Pd8Sn2Te [I4/mmm], 119Sn Mössbauer spectrum by DFT (r2SCAN) → Sn isomer shift relative to CaSnO3 or SnO2 1.51 mm/s, quadrupole splitting ΔEQ of Sn 0.26 mm/s, electric field gradient (EFG) Vzz at tin nuclei -3.19 ×10²¹ V/m², η of the EFG at Sn 0.00
orthorhombic SnScAgTe3 [Cmcm], 119Sn Mössbauer parameters by r2SCAN+rVV10 → Sn isomer shift relative to CaSnO3 or SnO2 3.71 mm/s, quadrupole splitting ΔEQ of Sn 0.36 mm/s, electric field gradient (EFG) Vzz at tin nuclei -4.24 ×10²¹ V/m², η of the EFG at Sn 0.27
Mg5Al2Sn [I4/mcm], 119Sn Mössbauer spectrum by DFT (r2SCAN) → Sn isomer shift relative to CaSnO3 or SnO2 2.13 mm/s, quadrupole splitting ΔEQ of Sn -0.33 mm/s, electric field gradient (EFG) Vzz at tin nuclei 3.98 ×10²¹ V/m², η of the EFG at Sn 0.00
orthorhombic SnRhCa [Pnma], 119Sn Mössbauer parameters by DFT (r2SCAN) → Sn isomer shift relative to CaSnO3 or SnO2 1.75 mm/s, quadrupole splitting ΔEQ of Sn -0.81 mm/s, electric field gradient (EFG) Vzz at tin nuclei 8.84 ×10²¹ V/m², η of the EFG at Sn 0.79